First-principles data

tetragonal Ta₉O₂₁(PO₄) (P4/n) / r2SCAN / static permittivity 37.8
ZnBe(SeCN)4 (I-4) / r2SCAN / calculated least direct gap 4.10 eV